First-principles data

Crystal  Symmetry  Case  Method  Remark  Result
MgO  Fm-3m  Ga on Mg's site next to a vacancy of Mg, charge 0, spin 1/2, about Cs symmetry, nucleus: O with 5 Mg at 2.13 to 2.23 Å, with the most spin  r²SCAN on HSE06 geometries  HSE06, which gave the structure, may spread the hole too far  quadrupole coupling eQVzz/h of ¹⁷O -10.9 MHz; net spin on the atom (in its Voronoi cell) 0.600 electrons
the aqueous cleavage of the Al-P bond of Al(OH)2(H2O)-PH2 (a cluster model of AlP) by HF  -  3 further explicit waters, etchant at 1 mol/L, a path on which the metal first binds the new group  r²SCAN-D4/SMD//B3LYP-D4  this method missed its lab check; the metal has fewer neighbors than in many solids, so may react far more easily than its film; the metal may hold too few waters; ωB97M-V's barriers on metals are below measured ones  Gibbs energy barrier at 25 °C (largest rise from the reactants or any minimum reached first) 37.5 kJ/mol; log10 of the Eyring rate per bond in s⁻¹ (25 °C, 1 mol/L of etchant) 6.2
pristine copper (110) substrate  -  Mo atom (in ClMoO2; bonded to 2 O and Cl, and to 2 Cu of the surface) of the adsorbed product of the step MoO2Cl2 → MoO2Cl* + Cl*, adsorbed at an areal density of 0.93/nm²  r²SCAN on r²SCAN+rVV10 geometries  not fully relaxed in its magnetic state; the product may have lower forms  Bader charge of Mo (ground state) 1.68 e; Bader charge of Mo (with the core hole, counting its charge) 1.28 e; adsorbate's gain of Bader electrons with the core hole (which overstates the charge transfer) 1.16
a-Ga-Zn-O (cation ratio Ga:Zn = 2:1)  -  O atom (neighbours Ga at 1.81 Å (which has 4 O), Ga at 1.86 Å (4 O), Zn at 1.91 Å (4 O)), quenched sample no. 7, free of defects  LAK ΔSCF on r²SCAN geometries  not checked against measurements; a learned potential made the glass  core-level O 1s binding-energy shift (relative to its element's mean in the defect-free film) 0.69 eV
CuCl2(001)  -  reaction Cu* + Cl* + CH3SH(g) → Cu(SCH3)* + HCl(g) at a top Cu atom (originally bonded to 4 Cl), 1.67 nm² cell  HSE06-D3(BJ)//r²SCAN+rVV10  not checked against measurements; a lower magnetic state may exist  reaction energy of the ligand's uptake -0.26 eV
monoclinic HfO2  P21/c  La on Hf's site next to interstitial Li, charge +2, spin 1, about C1 symmetry, nucleus: Li with 5 O at 1.80 to 2.26 Å and 3 Hf at 2.51 to 2.78 Å, part of the defect, 2.03 Å from the atom with the most spin  DFT-HSE06  -  net p spin on the atom (in its PAW sphere) -0.001 electrons
initially bare ZrN(100) after replacing 9.5 N per nm² with O  -  surface area of 0.84 nm² per cell  r²SCAN+rVV10  -  mean Bader charge before the modification (surface Zr bonded to 3 O of the added atoms) 1.99 e; mean Bader charge after the modification (surface Zr bonded to 3 O of the added atoms) 1.51 e; mean length of the intact back bonds to N before the modification (surface Zr bonded to 3 O of the added atoms) 2.166 Å; mean length of the intact back bonds to N after the modification (surface Zr bonded to 3 O of the added atoms) 2.298 Å
wurtzite GaN  No. 186  P incorporated on the N sublattice neighboring Mn incorporated on the Ga sublattice, charge +1, spin 3/2, about Cs symmetry, nucleus: Ga with 4 N at 1.92 to 1.98 Å, 2.89 Å from the atom with the most spin, mean of 2 alike  DFT-HSE06  the isotropic part lacks core polarization  principal ⁶⁹Ga hyperfine value (smallest in size) 12.9 MHz; principal ⁶⁹Ga hyperfine value (middle in size) 13.7 MHz; principal ⁶⁹Ga hyperfine value (largest in size) 16.5 MHz
amorphous In-Ga-Zn oxide (In:Ga:Zn = 2:1:2)  -  O atom (bonded to 1 In, 1 Ga and 1 Zn; 2.67 Å from the defect) at interstitial H (charge -1; as H on metal; nearest metals In at 1.8 Å, In at 2.2 Å, Ga at 2.7 Å, Zn at 2.8 Å and Ga at 2.9 Å)  HSE06 on r²SCAN geometries  such values missed their lab check; a learned potential made the glass; usually not the lowest form at this charge  quadrupole coupling C_Q of ¹⁷O 4.30 MHz
V2N  No. 162  vacancy-mediated migration of Li, replacing vanadium, with a vanadium-site vacancy as its partner  RPBE on r²SCAN geometries  the same calculation in r2SCAN missed its lab check; a structure wasn't relaxed in its final electronic state  activation energy of diffusion at a fixed vacancy concentration 2.41 eV
the reaction AlH3I* + Cu* → AlH2I* + CuH* on Al/Cu-terminated θ-CuAl2(101)  -  -  rev-vdW-DF2  -  Al-H distance in the transition state (breaking bond) 3.26 Å; H-Cu distance in the transition state (forming bond) 2.10 Å; magnitude of the transition state's imaginary frequency (rigid slab) 320 cm-1; net Bader charge on the adsorbate in the transition state -1.52 e; zero-point correction to the forward barrier -0.07 eV
OCH3-terminated α-cristobalite SiO2(101) (4.9 OCH3/nm²)  -  surface O atom (bonded to 2 Si, and to Hf of the adsorbate; 2.2 Å below the adsorbate-free surface's top heavy atom) beside intact adsorbed HfCl4, adsorbed at an areal density of 0.61/nm²  r²SCAN on r²SCAN+rVV10 geometries  -  Bader charge of O (ground state) -1.61 e; Bader charge of O (with the core hole, counting its charge) -0.92 e
a-In-Zn-O (cation ratio In:Zn = 5:1)  -  12 Zn atoms, quenched sample no. 4, free of defects  HSE06 on r²SCAN geometries  such values missed their lab check; a learned potential made the glass  mean size of the quadrupole coupling C_Q of ⁶⁷Zn (over all) 23.9 MHz; mean size of the quadrupole coupling C_Q of ⁶⁷Zn (over the 8 bonded to 4 O) 26.2 MHz; mean size of the quadrupole coupling C_Q of ⁶⁷Zn (over the 4 bonded to 5 O) 19.3 MHz
amorphous Ga2O3  -  O atom (bonded to 3 Ga at 1.82 to 1.89 Å), quenched sample no. 7, free of defects  HSE06 on r²SCAN geometries  such values missed their lab check; a learned potential made the glass  quadrupole coupling C_Q of ¹⁷O 5.68 MHz
Cl_O defect in a-Ga-Zn-O (Ga/Zn = 5/1)  -  O site originally coordinated by three Ga at 1.86, 1.86 and 1.95 Å, Fermi level at the CBM, relative to ½Cl2 and ½O2  DFT-r2SCAN  a learned potential made the glass; not checked against measurements; one site in one model; includes a lasting rearrangement of the glass  formation energy (charge +1) 1.81 eV
interstitial B at the coincidence interface of tetragonal MoSi2(110) with TiN(001)  -  1 solute per 1.06 nm², 6:12 surface unit cell match, twist angle 1.7°, TiN strain 2.7% and -3.8%  RPBE  the same calculation in r2SCAN missed its lab check; an idealized interface, with no sites tried inside the TiN  Rice-Wang change in the work of separation per solute atom (negative if embrittling) (solute on the MoSi2 fracture surface) 0.93 eV